First-principles data

PBEsol run on Sc5Au4In (space group P4/mmm) finished: lowest q = 0 optical phonon frequency ν_opt (minus sign if imaginary) = 40.37 cm^-1
PET-MAD-S 1.6 (machine-learned potential) run on Al5Sc4Ba (space group P4/mmm, #123) finished: lowest q = 0 optical phonon frequency ν_opt (minus sign if imaginary) = 69.78 cm^-1
PBEsol run on Ga2Co3V (space group P4/mmm, #123) finished: lowest q = 0 optical phonon frequency ν_opt (minus sign if imaginary) = 115.7 cm^-1
PBEsol run on BiSn4Te5 (space group I4/m, #87) finished: lowest q = 0 optical phonon frequency ν_opt (minus sign if imaginary) = 31.28 cm^-1
PET-OMAD-S (machine-learned potential) run on Sn4S5 (space group I4/m) finished: lowest q = 0 optical phonon frequency ν_opt (minus sign if imaginary) = 67.98 cm^-1
PET-MAD-S 1.6 (machine-learned potential) run on CdRb2F4 (space group I4/mmm, #139) finished: lowest q = 0 optical phonon frequency ν_opt (minus sign if imaginary) = 58.17 cm^-1
PET-OMat-S (machine-learned potential) run on Sc6ZnTe2 (space group P-62m) finished: lowest q = 0 optical phonon frequency ν_opt (minus sign if imaginary) = 81.45 cm^-1
r2SCAN run on TaInO3 (space group C2/m, #12) finished: lowest q = 0 optical phonon frequency ν_opt (minus sign if imaginary) = 15.13 cm^-1
PBEsol run on Nb3Ti3Ge2Si (space group P-62m, #189) finished: lowest q = 0 optical phonon frequency ν_opt (minus sign if imaginary) = 133.2 cm^-1
PBEsol run on ordered PbS0.6Se0.4 (space group C2/m, #12) finished: lowest q = 0 optical phonon frequency ν_opt (minus sign if imaginary) = 40.28 cm^-1
PET-OMat-S (machine-learned potential) run on NiPdCo2 (space group P-6m2, #187) finished: lowest q = 0 optical phonon frequency ν_opt (minus sign if imaginary) = 50.08 cm^-1
PET-OMat-S (machine-learned potential) run on Pd6NiIn5 (space group Immm) finished: lowest q = 0 optical phonon frequency ν_opt (minus sign if imaginary) = 56.44 cm^-1